Computed values

non-crystalline Si3N4 with 4.3 surface NH2 and 4.3 surface NH per square nanometer, reaction Mo(CO)6 → Mo(CO)5* + CO at a full inhibitor layer of 2,2,6,6-tetramethyl-3,5-heptanedione (enol) (bound by Hthd + NH2* → C11H19O2* + NH3; 1.7 per nm²), less one molecule per cell,, slab cell with a surface area of 1.16 nm²
functional: r2SCAN+rVV10
remark: one patch of a glass that a learned potential made; the reference layer relaxed to a lower form; the slab has a lower form
d_TS(Mo–N), reacting atoms: 2.92 angstrom
d_TS(Mo–C), reacting atoms: 2.92 angstrom